Simulation summary

crystal	space group	case	theory	remark	result
rhombohedral Ti2Ir3Sn2 (11-20)	R3m	6.6 Å thick	optB88-vdW	doubtful: it includes the strain energy of another functional's geometry	γ_surf 1.44 J m-2
Rb2Hg2SnI4	I4/mmm	-	HSE06	-	calculated energy gap 0.42 eV
monoclinic PtPd4Bi	C2/m	Sn_Bi, 1-in-6 replacement	PBEsol	-	substitution energy -1.11 eV
cubic thallium manganese chloride	-	Br_Cl, 1-in-18 replacement	r2SCAN	-	net spin magnetic moment per cell 0.000 Bohr magnetons; largest single-site spin moment (m_max) 4.486 Bohr magnetons
Hf2ScPdCu2Zn3	Amm2	-	r2SCAN	-	density of states N(E) averaged over approximately EF ± 0.4 eV 0.673 states/eV per atom
triclinic In6GaP4As3	P1	-	HISS	-	calculated largest energy gap near the Fermi level 1.438 eV; calculated HOMO-LUMO gap 1.438 eV
α-sodium hexafluoroaluminate	-	neutral V_Na (8-fold site), simulation box of 40 atoms	r²SCAN+D3(BJ)-ATM	-	calculated largest energy gap near the Fermi level 8.045 eV; calculated HOMO-LUMO gap 0.000 eV
rhombohedral Hf4V3Fe3W2	R-3m	-	MACE-MPA-0 (machine-learned potential)	-	G_Hill 62.35 GPa; Young's modulus E in the Hill approximation 166.6 GPa; elastic modulus C11 255.4 GPa; elastic modulus C12 112.0 GPa; elastic modulus C13 130.8 GPa; elastic modulus C33 270.2 GPa
trigonal BaSrAl4O8	P-31m	neutral V_Al, simulation box of 42 atoms	DD-r²SCANH	-	calculated HOMO-LUMO gap 2.976 eV; net spin magnetic moment per cell 3 Bohr magnetons; largest single-site spin moment (m_max) 0.791 Bohr magnetons
tetragonal CsCo2S2 (101)	I4/mmm	10.7 Å thick	PBEsol	-	density of states N(E) averaged over approximately EF ± 0.2 eV 0.700 states/eV per atom; degree of spin polarisation around EF 31.96 %; largest single-site spin moment (m_max) 0.672 Bohr magnetons
orthorhombic LaIrIn2	Cmcm	-	r2SCAN	-	lattice constant a 4.435 angstrom; b-axis lattice constant 10.29 angstrom; unit cell dimension c 8.203 angstrom; volumetric mass density 9.954 g/cm^3; average nearest-neighbor distance ⟨dNN⟩ 2.841 angstrom; minimum nearest-neighbour distance 2.830 angstrom
monoclinic Mg2Pd5Au5	C2/m	neutral V_Au (next to 2 Au, 4 Mg and 6 Pd), simulation box of 36 atoms	r2SCAN	-	density of states N(E) averaged over approximately EF ± 0.4 eV 0.364 states/eV per atom
orthorhombic TaPd6Cu5	Cmmm	-	PET-OMAD-S (machine-learned potential)	-	average volume per atom 13.5 A^3/atom
trigonal ZrSn2Se6	P-31m	ultrathin sheet, 1 monolayer	HSE06+D3	-	calculated energy gap 1.11 eV
orthorhombic RhCoCuAl3 (010)	Amm2	10.4 Å thick	r2SCAN	-	average nearest-neighbor distance ⟨dNN⟩ 2.473 angstrom; distance between the top and bottom atomic planes of the slab 8.759 angstrom; minimum nearest-neighbour distance 2.396 angstrom
Ti3InAl2	P4/mmm	-	PET-MAD-S 1.6 (machine-learned potential)	-	average volume per atom 17.1 A^3/atom
NaCl-type plutonium monophosphide	-	S_P, 1-in-16 replacement	PBEsol	-	substitution energy -1.54 eV
tetragonal LaRhGa4Si2	P4/mmm	-	PET-OMat-S (machine-learned potential)	-	bulk modulus B 86 GPa
trigonal CsFeGaF6	P312	neutral O_i, simulation box of 27 atoms	optPBE-vdW	-	net spin magnetic moment per cell 14 Bohr magnetons; largest single-site spin moment (m_max) 3.955 Bohr magnetons
tetragonal lithium strontium orthosilicate	I-42m	neutral Si_Li, 32-atom cell, μi = μi(pure element)	r²SCAN-L	doubtful: it includes the strain energy of another functional's geometry	ΔEf 5.29 eV
monoclinic Na3Tl2Br5 (100)	C2/m	12.6 Å thick	mBEEF	-	IP 6.61 eV
tetragonal Sc5In4Ga (101)	P4/mmm	9.4 Å thick	PBEsol	-	γ_surf 1.45 J m-2
cubic PdBiS	P2_13	neutral V_Pd, simulation box of 24 atoms	PBEsol	-	density of states N(E) averaged over approximately EF ± 0.4 eV 0.368 states/eV per atom
spinel nickel germanate	-	Al_Ni, 1-in-8 replacement	PBEsol	-	substitution energy -4.67 eV